DFT results

compound  space group  system  functional  remark  result
AgCuGa  P-6m2, No. 187  neutral B interstitial (B$_{\mathrm{i}}$), 36-atom supercell  HSE12s  -  density of states within about 0.4 eV of the Fermi level 0.237 states/eV per atom
YPo  Fm-3m, No. 225  -  LDA+SOC  -  density of states within about 0.4 eV of the Fermi level 0.729 states/eV per atom
AuCu$_2$AlS$_4$  I-42m, No. 121  neutral antisite S on the Au sublattice (SAu), 32-atom supercell  MS-PBEl  -  density of states within about 0.4 eV of the Fermi level 0.596 states/eV per atom
Y$_2$Au$_2$Si$_3$  P2$_1$/m, No. 11  neutral Si-site vacancy (VSi) (6-fold site), 28-atom supercell  r²SCAN+SOC  -  density of states within about 0.4 eV of the Fermi level 0.287 states/eV per atom
Ge$_5$Si$_7$C$_4$  P1, No. 1  neutral Si-site vacancy (VSi) (site 1 of 7), 32-atom supercell  PBEsol  -  density of states within about 0.4 eV of the Fermi level 0.165 states/eV per atom
CsCl-type TiRu  -  Hf-for-Ru substitution (HfRu), on 1 of 16 sublattice sites  PBEsol  -  density of states within about 0.4 eV of the Fermi level 0.478 states/eV per atom
FePt$_6$Cu  P4/mmm, No. 123  Ga-for-Cu substitution (GaCu), on 1 of 4 sublattice sites  r2SCAN  -  density of states within about 0.4 eV of the Fermi level 0.729 states/eV per atom; spin polarisation near the Fermi level -3.42 %; largest spin moment on one atom 3.491 μB
C15 YbFe$_2$  Fd-3m, No. 227  Ni-for-Fe substitution (NiFe), on 1 of 16 sublattice sites  PBEsol  4f moments left out  density of states within about 0.4 eV of the Fermi level 1.049 states/eV per atom; spin polarisation near the Fermi level -31.69 %; net spin moment of the cell 24.53 μB; largest spin moment on one atom 1.736 μB